Q: What does the study of adsorption in BEEF-vdW (on RPBE's structures) give for Al5Ga2Sc2 (001) (No. 123)?
A: The BEEF-vdW ensemble spread of the Cl* binding energy is 0.17 eV.

Q: What does the study of adsorption in BEEF-vdW (on RPBE's structures) give for Al6Os (111) (No. 63) (slab: large)?
A: The BEEF-vdW ensemble spread of the Cl* binding energy is 0.20 eV, the BEEF-vdW ensemble standard deviation of the OH adsorption energy is 0.29 eV and the BEEF-vdW ensemble spread of the difference between the Cl* and OH* binding energies is 0.13 eV.